* C16 Zr₂Fe, (1 0 1) face, 4.2 Å film: BLYP density of states within about 0.2 eV of the Fermi level 1.310 states/eV per atom
* Cu2Sb in P4/nmm, (001) surface, 18.4 Å film: GGA-PBE (remark: doubtful) density of states within about 0.2 eV of the Fermi level 0.382 states/eV per atom
* PtPBr in P3m1: LDA density of states within about 0.2 eV of the Fermi level 0.132 states/eV per atom
* trigonal AgIn in P3m1, no. 156, (112̄0) face, 4.9 Å film: GGA-PBE density of states within about 0.2 eV of the Fermi level 0.471 states/eV per atom
* hcp aluminium: MS2 density of states within about 0.2 eV of the Fermi level 0.408 states/eV per atom, mean Fermi velocity 15.33 10⁵ m/s
* monoclinic TiW₃ in C2/m, no. 12: r²SCAN density of states within about 0.2 eV of the Fermi level 0.688 states/eV per atom
* monoclinic TaWGe₂Si₂ in C2/m, no. 12, (1 0 0) face, 8.2 Å film: GGA-PBE density of states within about 0.2 eV of the Fermi level 0.685 states/eV per atom
* monoclinic Hf₄CN₃ in C2/m, no. 12, (0 1 0) face, 6.5 Å film: GGA-PBE density of states within about 0.2 eV of the Fermi level 0.526 states/eV per atom
* D022 zirconium trialuminide: GGA-PBE density of states within about 0.2 eV of the Fermi level 0.345 states/eV per atom, mean Fermi velocity 5.935 10⁵ m/s
* tetragonal Nb₅Te₄ in I4/m, no. 87: r²SCAN density of states within about 0.2 eV of the Fermi level 0.539 states/eV per atom
* monoclinic HfSnTe₃S in Pm, no. 6: LDA+SOC (remark: doubtful) density of states within about 0.2 eV of the Fermi level 0.325 states/eV per atom
* hexagonal RhCu in P6̄m2, no. 187, (112̄0) face, 4.0 Å film: LDA density of states within about 0.2 eV of the Fermi level 1.431 states/eV per atom
* AuCuSn2 in P-3m1, (11-20) surface, 6.5 Å film: GGA-PBEsol density of states within about 0.2 eV of the Fermi level 0.587 states/eV per atom
* trigonal AIS in P3m1, no. 156: LDA density of states within about 0.2 eV of the Fermi level 0.193 states/eV per atom
* monoclinic MnFeP₂S₆ in C2, no. 5, atomically thin sheet, 1 layer: rev-vdW-DF2 density of states within about 0.2 eV of the Fermi level 0.743 states/eV per atom, spin polarisation near the Fermi level -4.65 %, largest spin moment on one atom 3.961 μB
* trigonal InGaNSb in P3m1, no. 156: GGA-PBEsol density of states within about 0.2 eV of the Fermi level 0.211 states/eV per atom
* monoclinic PtNiGe₂ in P2₁/c, no. 14, (0 1 0) face, 14.8 Å film: GGA-PBE density of states within about 0.2 eV of the Fermi level 0.390 states/eV per atom
* tetragonal HfZrCN in P4/mmm, no. 123, (1 1 0) face, 4.6 Å film: GGA-PBE (remark: doubtful: the k-mesh, or the interpolation on it, may be too coarse) density of states within about 0.2 eV of the Fermi level 0.305 states/eV per atom
* Li2RhPtGa4 in R-3m, (10-10) surface, 3.8 Å film: GGA-PBE density of states within about 0.2 eV of the Fermi level 0.561 states/eV per atom
* fcc metallic rhodium, (1 1 1) face, 6.6 Å film: LDA (remark: doubtful: the k-mesh, or the interpolation on it, may be too coarse) density of states within about 0.2 eV of the Fermi level 1.635 states/eV per atom
* δ′-LiAl3 in Pm-3m, (111) surface, 4.6 Å film: GGA-PBE (remark: doubtful) density of states within about 0.2 eV of the Fermi level 0.432 states/eV per atom
* TiW4 in C2/m, (110) surface, 8.4 Å film: GGA-PBEsol density of states within about 0.2 eV of the Fermi level 0.838 states/eV per atom
* orthorhombic ordered W₀.₅Mo₀.₅ in Cmmm, no. 65, (1 0 0) face, 6.3 Å film: GGA-PBEsol density of states within about 0.2 eV of the Fermi level 1.242 states/eV per atom
* tetragonal CoAl₄ in I4/m, no. 87, (0 0 1) face, 3.8 Å film: GGA-PBEsol (remark: doubtful) density of states within about 0.2 eV of the Fermi level 0.655 states/eV per atom